Calculated properties

| compound | space group | theory | softest optical mode frequency at q = 0 (negative if unstable) [1/cm] |
|---|---|---|---|
| TiCoRuCu | F-43m | MACE-MPA-0 (machine-learned potential) | 172.1 |
| InGa4As2Sb3 | Imm2 | r²SCAN | 43.40 |